Calculated properties

* SiH4 adsorbed on Rh(111) precovered with 1.3 hfac per nm², 1.57 nm² cell, hfac: hexafluoroacetylacetonate: rev-vdW-DF2 (remark: an adsorbed state may be short-lived; only a state on top of the layer, and a chemisorbed one may have been missed; it may split as it lands) length of the Si–H bond in the adsorbed state 1.49 Å
* SiH4 adsorbed on Si-terminated CoSi2(111) precovered with 2.7 (Cp) per nm², 1.49 nm² cell: rev-vdW-DF2 (remark: the search may have missed a lower arrangement of the layer) length of the Si–H bond in the adsorbed state 1.49 Å
* SiH4 adsorbed on Ru/Si-terminated CsCl-type RuSi(110) precovered with 14.4 Si per nm², 0.97 nm² cell: rev-vdW-DF2 length of the Si–H bond in the adsorbed state 1.49 Å
* SiH4 adsorbed on Si-terminated PtSi(011) (axes b < a < c) precovered with 3.8 CH2CHCH2 per nm², 1.58 nm² cell: rev-vdW-DF2 length of the Si–H bond in the adsorbed state 1.49 Å